DFT results

With PBEsol on HSE06 geometries, we obtain for the complex formed by aluminum on the silicon site and aluminum on the silicon site in 4H-SiC (4H polytype, charge -1, spin 1/2, on the hexagonal site of Si and the hexagonal site of Si, about Cs symmetry, nucleus: C with 4 Si at 1.88 to 1.89 Å, 3.0 Å from the atom with the most spin, mean of 2 alike) a ¹³C Fermi contact term a of 0.98 MHz, a b(¹³C) (where A∥ = a + 2b) of 2.45 MHz and a N↑ − N↓ in the atom's Voronoi cell of 0.021 electrons.